First-principles data

formula; symmetry; system; functional; remark; result
Sc6RuCo; I4/mmm; (100) surface, 8.9 Å film; r²SCAN; -; net moment 0.24 μB per atom
Co2 Ni2 Pd1; -; (10-11)-oriented film, ~9 Å thick, indexed on the ordered crystal's axes, outermost Pd replaced by Ru; r²SCAN; -; work function 4.72 eV
Pt5 Se9 Te1; No. 156; -; r²SCAN; -; density of states within about 0.4 eV of the Fermi level 0.241 states/eV per atom
MgPd2Cu; P4/mmm; neutral Mg vacancy, 32-atom cell, from the pure elements; GGA-PBEsol; -; defect formation energy 2.64 eV
Bi1 N1 Sr3(11-20) surface; No. 194; 7.2 Å thick film; r²SCAN; -; surface energy 0.69 J/m²
Co1 Pd5; No. 155; nickel substitutional on cobalt (Ni_Co), site fraction 1/4; GGA-PBEsol; -; "lattice constant a 4.684 Å; lattice constant c 13.33 Å; mean distance from the doped site to its 12 nearest neighbours 2.711 Å; change in volume per atom -0.046 %"
Hg1 Mg1 Te4 Zn2; No. 82; lithium substitutional on zinc (Li_Zn) (site 1 of 2), site fraction 1/8; HSE06; -; "computed widest gap near the Fermi level 1.784 eV; computed gap between filled and empty levels 0.000 eV"
Cu3 O12 Ti4; No. 204; -; r²SCAN; -; lattice constant a 7.311 Å
N1 O2 Zr8(10-10) surface; No. 164; 5.8 Å thick film; r2SCAN+D3(BJ); -; work function 3.13 eV
Al1 Mn2 Ti1(110) surface; No. 225; 8.3 Å thick film; r²SCAN; doubtful; work function 4.23 eV
Mo1 Nb2 Se6; No. 2; neutral niobium self-interstitial (Nb_i), 36-atom simulation cell; r2SCAN+D3(BJ); -; largest shift of a host atom 0.277 Å
As4 Ca1 Y2 Zr1; No. 10; silicon substitutional on arsenic (Si_As) (next to 1 Ca, 3 Y and 2 Zr), site fraction 1/16; r2SCAN+D3(BJ)-ATM; -; density of states within about 0.4 eV of the Fermi level 0.216 states/eV per atom